triclinic C5H9NO6S (P-1), +3% uniaxial deformation along [001] by HSE06+D3 -> longest distance from H to its first shell of neighbours 1.338 Å, mean transverse strain -0.564 %
monoclinic C16H6S6 (C2/c), under 0.5 GPa pressure by r2SCAN+D3(BJ) -> longest distance from H to its first shell of neighbours 1.081 Å, change in volume -3.318 %